α-Al2O3 [R-3c], Ga on Al's site next to Ga on Al's site, charge -1, spin 1/2, about C1 symmetry, nucleus: O with 2 Al at 1.79 to 1.86 Å and 2 Ga at 1.99 to 2.00 Å, 2.0 Å from the atom with the most spin by PBEsol on HSE06 geometries (remark: this charge is never the stable one) => a$_{iso}$(¹⁷O) -170 MHz, anisotropic part b of the ¹⁷O hyperfine interaction (A∥ = a$_{iso}$ + 2b) -14.1 MHz, Voronoi atomic spin population ρ 0.102 electrons
monoclinic zirconium oxide, Sn atom occupying a Zr lattice site, charge -1, spin 1/2, about C1 symmetry, nucleus: O with 3 Zr at 2.13 to 2.23 Å and 1 Sn at 2.34 Å, 2.34 Å from the atom with the most spin by DD-PBE0 on HSE06 geometries (remark: this charge is never the stable one) => a$_{iso}$(¹⁷O) -48.7 MHz, anisotropic part b of the ¹⁷O hyperfine interaction (A∥ = a$_{iso}$ + 2b) -7.11 MHz, ¹⁷O quadrupole coupling constant -1.06 MHz, Voronoi atomic spin population ρ 0.061 electrons
anatase titania [I4$_{1}$/amd], Bi atom occupying a Ti lattice site, charge 0, spin 1/2, about D2d symmetry, nucleus: O with 2 Ti at 1.89 to 1.96 Å and 1 Bi at 2.11 Å, 2.11 Å from the atom with the most spin, mean of 4 alike by PBEsol on HSE06 geometries (remark: this charge is never the stable one) => a$_{iso}$(¹⁷O) -44.6 MHz, anisotropic part b of the ¹⁷O hyperfine interaction (A∥ = a$_{iso}$ + 2b) -11.4 MHz, ¹⁷O quadrupole coupling constant -3.38 MHz, Voronoi atomic spin population ρ 0.074 electrons
tetragonal strontium titanium oxide [I4/mcm], Pd atom occupying a Ti lattice site, charge -1, spin 1/2, about C1 symmetry, nucleus: O with 1 Ti at 1.94 Å, 1 Pd at 1.99 Å and 4 Sr at 2.62 to 2.89 Å, 1.99 Å from the atom with the most spin by HSE06 (remark: some of the distortion may be the host's own) => a$_{iso}$(¹⁷O) -15.7 MHz, anisotropic part b of the ¹⁷O hyperfine interaction (A∥ = a$_{iso}$ + 2b) -2.53 MHz, ¹⁷O quadrupole coupling constant -6.09 MHz, asymmetry parameter η 0.02, Voronoi atomic spin population ρ 0.011 electrons, s-orbital spin population in the atom's PAW sphere 0.002 electrons
alpha-quartz GeO2 [P3121], N on O's site next to Y on Ge's site, charge +1, spin 1/2, about C1 symmetry, nucleus: O with 2 Ge at 1.79 to 1.81 Å and 1 Y at 2.81 Å, 2.85 Å from the atom with the most spin by r2SCAN on HSE06 geometries (remark: a lower, rearranged state exists; in a test radical the isotropic part was over 25% off the all-electron value) => a$_{iso}$(¹⁷O) 4.14 MHz, anisotropic part b of the ¹⁷O hyperfine interaction (A∥ = a$_{iso}$ + 2b) -0.69 MHz
β-gallia, Li-Zn pair (Li$_{\mathrm{i}}$–Zn$_{\mathrm{Ga}}$), charge +1, spin 1/2, on the Ga site with 4 O at a mean 1.84 Å, about C1 symmetry, nucleus: O with 2 Ga at 1.90 to 2.01 Å and 1 Zn at 1.92 Å, with the most spin by HSE06 => a$_{iso}$(¹⁷O) -80.4 MHz, anisotropic part b of the ¹⁷O hyperfine interaction (A∥ = a$_{iso}$ + 2b) -99.5 MHz, ¹⁷O quadrupole coupling constant -7.90 MHz, asymmetry parameter η 0.39, Voronoi atomic spin population ρ 0.621 electrons, s-orbital spin population in the atom's PAW sphere 0.014 electrons
monoclinic hafnium dioxide [P2$_{1}$/c], Cu-Sn pair (Cu$_{\mathrm{i}}$–Sn$_{\mathrm{Hf}}$), charge 0, spin 1/2, about C1 symmetry, nucleus: O with 2 Hf at 2.02 to 2.10 Å and 1 Sn at 2.15 Å, 2.15 Å from the atom with the most spin by HSE06 (remark: this charge is never the stable one) => a$_{iso}$(¹⁷O) -84.7 MHz, anisotropic part b of the ¹⁷O hyperfine interaction (A∥ = a$_{iso}$ + 2b) -12.3 MHz, ¹⁷O quadrupole coupling constant 1.87 MHz, asymmetry parameter η 0.67, Voronoi atomic spin population ρ 0.079 electrons, s-orbital spin population in the atom's PAW sphere 0.010 electrons
bixbyite indium sesquioxide [Ia$\bar{3}$], Os atom occupying an In lattice site, charge +3, spin 1, on the In site with 6 O at a mean 2.19 Å, about C2 symmetry, nucleus: O with 1 Os at 2.08 Å and 3 In at 2.16 to 2.30 Å, 2.08 Å from the atom with the most spin, mean of 2 alike by HSE06 => a$_{iso}$(¹⁷O) 2.00 MHz, anisotropic part b of the ¹⁷O hyperfine interaction (A∥ = a$_{iso}$ + 2b) -2.50 MHz, ¹⁷O quadrupole coupling constant -2.88 MHz, asymmetry parameter η 0.12, Voronoi atomic spin population ρ 0.027 electrons, s-orbital spin population in the atom's PAW sphere -0.001 electrons
A-lanthanum(III) oxide, Zn atom occupying a La lattice site, charge -2, spin 1/2, about Cs symmetry, nucleus: O with 1 Zn at 2.14 Å and 3 La at 2.40 to 2.43 Å, 2.14 Å from the atom with the most spin, mean of 3 alike by DD-PBE0 on HSE06 geometries (remark: this charge is never the stable one) => a$_{iso}$(¹⁷O) -55.6 MHz, anisotropic part b of the ¹⁷O hyperfine interaction (A∥ = a$_{iso}$ + 2b) -6.07 MHz, ¹⁷O quadrupole coupling constant -2.52 MHz, Voronoi atomic spin population ρ 0.051 electrons
ordered Hf$_{0.5}$Zr$_{0.5}$O$_{2}$ [Pc], Ta-La pair (Ta$_{\mathrm{Hf}}$–La$_{\mathrm{Hf}}$), polar orthorhombic phase, Hf and Zr in alternate (001) planes, charge +1, spin 1/2, about C1 symmetry, nucleus: O with 2 Hf at 2.03 to 2.15 Å and 1 Zr at 2.16 Å, 4.55 Å from the atom with the most spin by DD-PBE0 on HSE06 geometries (remark: a lower, rearranged state exists) => a$_{iso}$(¹⁷O) -3.43 MHz, anisotropic part b of the ¹⁷O hyperfine interaction (A∥ = a$_{iso}$ + 2b) -4.25 MHz, ¹⁷O quadrupole coupling constant 1.42 MHz, Voronoi atomic spin population ρ 0.024 electrons
rock-salt magnesia, F-F pair (F$_{\mathrm{O}}$–F$_{\mathrm{O}}$), charge +1, spin 1/2, about D2h symmetry, nucleus: O with 6 Mg at 2.09 to 2.10 Å, 4.66 Å from the atom with the most spin, mean of 8 alike by DD-PBE0 on HSE06 geometries (remark: this charge is never the stable one) => a$_{iso}$(¹⁷O) -8.39 MHz, anisotropic part b of the ¹⁷O hyperfine interaction (A∥ = a$_{iso}$ + 2b) -0.14 MHz, ¹⁷O quadrupole coupling constant 0.02 MHz, Voronoi atomic spin population ρ 0.002 electrons
zircon-type hafnium orthosilicate, Fe atom occupying a Hf lattice site, charge +1, spin 7/2, about C1 symmetry, nucleus: O with 1 Si at 1.63 Å, 1 Fe at 1.98 Å and 1 Hf at 2.26 Å, 1.98 Å from the atom with the most spin by DD-PBE0 on HSE06 geometries => a$_{iso}$(¹⁷O) -12.1 MHz, anisotropic part b of the ¹⁷O hyperfine interaction (A∥ = a$_{iso}$ + 2b) -1.48 MHz, ¹⁷O quadrupole coupling constant -3.58 MHz, Voronoi atomic spin population ρ 0.102 electrons
bixbyite yttrium(III) oxide, N-Ge pair (N$_{\mathrm{O}}$–Ge$_{\mathrm{Y}}$), charge +1, spin 1/2, on the Y site with 6 O at a mean 2.28 Å, about C1 symmetry, nucleus: O with 4 Y at 2.22 to 2.36 Å, 3.16 Å from the atom with the most spin by PBEsol on HSE06 geometries => a$_{iso}$(¹⁷O) -4.91 MHz, anisotropic part b of the ¹⁷O hyperfine interaction (A∥ = a$_{iso}$ + 2b) -4.21 MHz, ¹⁷O quadrupole coupling constant 0.92 MHz, Voronoi atomic spin population ρ 0.027 electrons
zirconium orthosilicate (ZrSiO$_{4}$) [I4$_{1}$/amd], H-La pair (H$_{\mathrm{i}}$–La$_{\mathrm{Zr}}$), charge +1, spin 1/2, about C1 symmetry, nucleus: O with 1 Si at 1.68 Å, 1 Zr at 2.22 Å and 1 La at 2.58 Å, with the most spin by HSE06 (remark: this charge is never the stable one) => a$_{iso}$(¹⁷O) -59.9 MHz, anisotropic part b of the ¹⁷O hyperfine interaction (A∥ = a$_{iso}$ + 2b) -80.4 MHz, ¹⁷O quadrupole coupling constant -8.40 MHz, asymmetry parameter η 0.87, Voronoi atomic spin population ρ 0.505 electrons, s-orbital spin population in the atom's PAW sphere 0.011 electrons
low quartz (silicon dioxide), K-Zr pair (K$_{\mathrm{i}}$–Zr$_{\mathrm{Si}}$), charge 0, spin 1/2, about C1 symmetry, nucleus: O with 1 Si at 1.58 Å, 1 Zr at 2.02 Å and 1 K at 2.58 Å, 2.02 Å from the atom with the most spin by r2SCAN on HSE06 geometries (remark: this charge is never the stable one; in a test radical the isotropic part was over 25% off the all-electron value) => a$_{iso}$(¹⁷O) -13.8 MHz, anisotropic part b of the ¹⁷O hyperfine interaction (A∥ = a$_{iso}$ + 2b) -2.00 MHz